DFT results

SiC [P6_3mc, hexagonal], triple Shockley fault with the (5,3) stacking sequence in Zhdanov's notation on (0001), 4H polytype, Zhdanov notation read towards the Si face by HSE06 on r²SCAN geometries => electron potential-energy step across the fault, towards the cation face -0.260 eV